r2SCAN ΔSCF on r2SCAN+rVV10 geometries gives a surface Ti atom (bonded to 4 O, and to O of the adsorbate; 1.6 Å below the adsorbate-free surface's top heavy atom) beside intact adsorbed butanal on hydroxylated anatase TiO2(001) at a terminal OH coverage of 4.7 nm⁻² (surface coverage 0.78 nm⁻²) (remark: the real surface's full reconstruction is left out; its calibration, in a metal, may not carry over; at best metastable, as a reacted form is lower; a bond of the surface opens; less sure for a transition metal in a compound) a Ti 2p3/2 core ionization energy (relative to the vacuum level of the surface with no adsorbate, calibrated using one experimental peak) of 463.15 eV.